{"compound": "a bilayer of α-In2Se3 (fourfold side up) on α-In2Se3 (fourfold side down) in AbBcA BaCcB stacking", "system": "under a vertical pressure of 8 GPa, sites lettered from the bottom, anions in capitals", "method": "rev-vdW-DF2 with spin-orbit coupling", "remark": "not checked against measurements; rough, as the gap is nearly or fully closed; a layer's own planes slip at some shifts, so it may keep its form only by symmetry; the stacking is a saddle in r2SCAN+rVV10 once the layers' own planes may shear", "mean electrostatic potential at the upper layer's atoms minus the lower's [mV]": 78.4}
{"compound": "bare TiN(100)", "system": "reaction MoOF4 → MoOF3* + F* at a full inhibitor layer of acetylacetone (enol) (bound by Hacac → C5H7O2* + ½ H2; 3.4 per nm²), 1.78 nm² cell, gas at 10 Pa", "method": "transition-state theory on optB88-vdW//r2SCAN+rVV10", "remark": "not checked against measurements; each molecule is taken to wait as the bound ion; its electronic state is in doubt; the adsorbed precursor is ionized, so this holds only at about one per cell; with estimated vibrations", "Arrhenius activation energy of the reaction from the adsorbed state (400 °C) [eV]": 1.67, "log10 of the rate constant of the reaction from the adsorbed state in s⁻¹ (400 °C)": -1.7, "log10 of the forward rate per site in s⁻¹, ignoring the reverse reaction (400 °C)": -2.3}
{"compound": "heavily doped Ge (Fd-3m) with C substituting for 1.85% of the host atoms (8.1×10²⁰ cm⁻³)", "system": "periodically doped with neutral impurities, r2SCAN cell parameters from before doping", "method": "r²SCAN", "mean linear lattice strain if the cell were freed [%]": -0.651, "linear lattice strain per dopant density [Å³]": -8.04}
{"compound": "the reaction SiCl2I* → SiClI* + Cl* on Si-terminated PtSi(011) (axes b < a < c)", "method": "rev-vdW-DF2", "remark": "not checked against measurements", "reaction energy (each species adsorbed separately) [eV]": -0.41}